Simulation summary

Formula	Space group	Functional	Volume [Å3/atom]
FeCm4OS6	P63mc, #186	DFT (r2SCAN)	20.4
TiZn3Ga3	R-3m	DFT (r2SCAN)	16.5
Cu3Ba7H17	P31c, #159	DFT (r2SCAN)	16.6
MgCa2Ba	P4mm, #99	DFT (r2SCAN)	42.5
La5Zn2Te	I4/mcm	DFT (r2SCAN)	30.8
Cs2AmO4	I4/mmm	DFT (r2SCAN)	20.4
Al2Cr4Se9	P-3c1	DFT (r2SCAN)	20.2
IrRhCoTa	Pmmm, #47	DFT (r2SCAN)	14.0
IrCuTeO6	C2/c, #15	r²SCAN+U	11.3
C12H17NO7	C2, #5	r²SCAN+rVV10	8.9
PaSc2Co2	Immm	DFT (r2SCAN)	18.1
RhNi9V2	P4/mmm, #123	DFT (r2SCAN)	11.1